Simulation summary

According to B3LYP-D4/C-PCM, the intermediate in the aqueous cleavage of the Ge-Si bond of Ge(SiH3)3-SiH3 (a cluster model of SiGe) by OH⁻ with N(CH3)4⁺ (3 further explicit waters, etchant at 1 mol/L, its parts already together, direct path with no adduct; at this point: with the bond broken and a new group on the center) has a distance between the central Ge and the leaving Si of 4.044 Å, a germanium–oxygen distance in the new bond of 1.856 Å and a ∠(new bond, bond to LG) of 53 degrees.
At the r²SCAN level, an In atom inserted into amorphous Zr₂Al₂O₇ (charge state q = +1, lowest-energy site per supercell, averaged over supercells) (remark: this method missed its lab check; a learned potential made the glass) shows a first-neighbour distance of the In atom of 2.21 Å.
At the r2SCAN ΔSCF on r2SCAN+rVV10 geometries level, a C atom (in C6O5W; bonded to O and W; one of 4 alike) of reacted W(CO)6 (split into C6O5W (on Al and N) and O (on Al)) on bare AlN(10-10) (coverage 1.08 per nm²) (remark: its lab check passed, but had no case like this; other products may be lower; less sure, as electrons probably drifted into a level that the hole pulls down) shows an EB(C 1s) (adsorbate-free surface E_vac = 0, calibrated to one experimental line) of 291.77 eV.
At the rev-vdW-DF2 level, H2 adsorbed on Ir(111) precovered with 5.8 N per nm² (1.03 nm² cell) (remark: a stray imaginary mode, so a lower structure may lie near) shows an internal H-H bond length of the adsorbate of 0.75 Å.
According to r²SCAN, the N_O–v_Al pair in rhombohedral LaAlO₃ in R-3c, No. 167 (q = +2) (remark: such values missed their lab check) has an O 1s binding energy shift relative to defect-free bulk in the initial-state approximation (single atom 4.4 Å from the defect centre) of 0.55 eV.
At the LAK with a full core hole on r2SCAN geometries level, an O atom (neighbours Ga at 1.86 Å (which has 5 O), In at 2.10 Å (5 O), In at 2.10 Å (5 O); 2.57 Å from the defect) at an O vacancy (charge 0; the missing O was bonded to 3 In and 1 Zn; nearest metals In at 1.4 Å, In at 2.0 Å, In at 2.7 Å, Zn at 2.7 Å and Ga at 3.1 Å) in amorphous InGaZnO4 (cooled at 3 K/ps) (remark: such values missed their lab check; a learned potential made the glass; it may ionize in a larger cell) shows an O K-edge absorption onset shift relative to the same atom without the defect of -0.33 eV and an E_centroid(with defect) − E_centroid(without defect) for the same atom's O K-edge absorption of -0.09 eV.
According to HSE06, interstitial silicon near the interface of SiO₂ on Si₃N₄ (2.3 Å into the amorphous Si3N4 from interface 1, bonded to 2 N at charge +2, bonded to 1 N + 3 Si at charge -2, Fermi level at the VBM of amorphous Si3N4, against Si) (remark: one site in one model; its rebonding leaves an atom further out short of a bond; not converged with the cell's size; not checked against measurements) has an E^f (q = +2) of -0.81 eV.
At the ωB97X-D3(BJ) level, gaseous SiBr3SCH3 shows an electric dipole moment of 1.94 D.
According to PBEsol, a single Mn adatom on bare β-Mo2N(001) (unreacted with the surface) (remark: the same calculation in r2SCAN+rVV10 missed its lab check) has a single-atom adsorption strength relative to the gas-phase atom (higher = more strongly bound) of 3.36 eV.
At the RPBE on rescaled r2SCAN geometries level, a freestanding (110) thin film (t = 1.21 nm) of Rh in Fm-3m, No. 225 (9 atomic planes, ordered array of 9.8 N adatoms per nm² on the upper surface) (remark: functionals differ widely on its moments) shows a Fermi-level DOS normalized per conductor atom of 1.73 states/(eV atom).
According to r²SCAN, the (0001) surface of Mg in P63/mmc (15.4 Å slab, relaxed in the 1×1 cell, cut between atomic planes 2.57 Å apart, for the outermost Mg atom) has a vertical shift from the bulk lattice site (positive towards the vacuum) of 0.03 Å, a magnitude of the lateral shift from the unrelaxed bulk position of 0.00 Å and a shortest Mg-Mg interatomic distance of 3.175 Å.
According to r²SCAN, the 13 non-hydroxyl O atoms (those within 4 Å of the defect) at interstitial H (charge +1; as a hydroxyl; nearest metals Zn at 2.3 Å, Ga at 2.6 Å, In at 2.6 Å, In at 2.7 Å and Ga at 2.9 Å) in amorphous InGaZnO_x (In/Ga/Zn molar ratio 2/3/1) (remark: not checked against measurements; a learned potential made the glass; without the cell's charged background, about 0.2 eV higher per unit of positive charge) has a site-averaged initial-state O 1s CLBE shift relative to the same sites without the defect of 0.15 eV.